At the RPBE level, asymmetric CSL boundary of fcc Cu with an C interstitial, Σ75, 52.2°, (3 4̄ 0)/(2 1̄1 10) (site ranked 50 of 70 from the most stable by a learned potential, 1.04 solute atoms per nm²) (remark: not checked against measurements) shows a segregation energy from its most stable site in bulk Cu (negative if bound) of -0.19 eV.